Simulation summary

rev-vdW-DF2 run on CH3C(O)CHC(CH2)O* → CH2C(O)CHC(CH2)O* + H* on Ru(10-15) (remark: this method missed its lab check) finished: activation barrier from the adsorbed reactant = 0.23 eV
r2SCAN+rVV10//rev-vdW-DF2 run on SiH2Cl2* → SiH2Cl* + Cl* on Mo(321) (remark: the same calculation in rev-vdW-DF2 missed its lab check; it probably has a faster way to split; the saddle is mainly another motion than the bond's breaking; further bonds break past the saddle) finished: activation barrier from the adsorbed reactant = 0.10 eV, energy of the transition state relative to the gas-phase reactant = -0.87 eV
r2SCAN+rVV10//rev-vdW-DF2 run on CH3CHCH* → CH3CCH* + H* on Rh(111) (remark: the same calculation in rev-vdW-DF2 missed its lab check; the slab's lower magnetic state isn't used) finished: activation barrier from the adsorbed reactant = 0.22 eV
rev-vdW-DF2 run on dissociation of adsorbed OH into adsorbed H and O on W(110) (remark: this method missed its lab check) finished: activation barrier from the adsorbed reactant = 0.54 eV
rev-vdW-DF2 run on RuO4* dissociation to RuO3* + O* over the Ru/Si-terminated CsCl-type RuSi(110) slab (remark: this method missed its lab check; the surface itself rearranges; a reactant or product has no intact minimum) finished: activation barrier from the adsorbed reactant = 0.89 eV, energy of the transition state relative to the gas-phase reactant = -3.86 eV
r2SCAN+rVV10//rev-vdW-DF2 run on the reaction CH3Cl* → CH3* + Cl* on Ir(111) (remark: the same calculation in rev-vdW-DF2 missed its lab check; a stray imaginary mode, so a lower structure may lie near; the program warned about an electronic state) finished: activation barrier from the adsorbed reactant = 1.07 eV, energy of the transition state relative to the gas-phase reactant = 0.32 eV
r2SCAN+rVV10//rev-vdW-DF2 run on reaction Hf(N(CH3)2)2N* → Hf(N(CH3)2)2* + N* on Hf/N-terminated HfN(100) (remark: the same calculation in rev-vdW-DF2 missed its lab check; the program warned about an electronic state) finished: activation barrier from the adsorbed reactant = 3.23 eV
RPBE//rev-vdW-DF2 run on CH3CCH* → CH3CC* + H* on Cu(111) finished: activation barrier from the adsorbed reactant = 1.38 eV, energy of the transition state relative to the gas-phase reactant = 0.92 eV
r2SCAN+rVV10//rev-vdW-DF2 run on CH3C(CH2)N(ads) → CH3C(CH)N(ads) + H(ads) on hexagonal MoSi2(10-11) (Si termination) (remark: the same calculation in rev-vdW-DF2 missed its lab check) finished: activation barrier from the adsorbed reactant = 0.86 eV
RPBE//rev-vdW-DF2 run on dissociation of adsorbed CHOH into adsorbed CH and OH on Si-terminated C49 TiSi2(021) (lattice parameters a < c < b) finished: activation barrier from the adsorbed reactant = 0.63 eV
RPBE//rev-vdW-DF2 run on reaction Ru(Me-amd)2(CO)2* → Ru(Me-amd)2(CO)* + CO* on Al-terminated RuAl(100), Me-amd: N,N'-dimethylacetamidinate (remark: DFT didn't follow the whole path) finished: activation barrier from the adsorbed reactant = 1.03 eV, energy of the transition state relative to the gas-phase reactant = 0.96 eV
optB88-vdW//rev-vdW-DF2 run on reaction AlH3(N(CH3)3)* → AlH2(N(CH3)3)* + H* on Al-terminated θ-CuAl2(001) precovered with 21.9 Cu per nm², simulation cell of 1.46 nm² in the surface plane (remark: the same calculation in rev-vdW-DF2 missed its lab check on clean surfaces' barriers; the surface itself rearranges; the layer rearranges into a lower form than its reference; an adsorbed state may be short-lived; it may split as it lands; the layer has a lower arrangement that the search missed; the barrier may be far too high, as the path may not begin at the reactant's lowest pose; counts from the reactant's rearranged layer; the top may be too high, as its layer is in a higher form than the reactant's; the layer is metastable) finished: activation barrier from the adsorbed reactant = 0.76 eV